{"formula": "α-cristobalite SiO2(101) with 4.9 single silanols per nm²", "case": "surface O atom (bonded to H and Si, and to Zr of the adsorbate; level with the adsorbate-free surface's top heavy atom) beside the adsorbed product of the step O-Zr(NMe2)3* + H2O → O-Zr(NMe2)2(OH)* + HNMe2 (earlier: Zr(NMe2)4 binds at O-H and loses NMe2 as HNMe2), coverage 0.61 per nm²", "xc": "r2SCAN+rVV10", "remark": "the product may have lower forms", "bond length O-H [Å]": 0.97, "bond length O-Si [Å]": 1.65, "bond length O-Zr (to the adsorbate) [Å]": 2.43}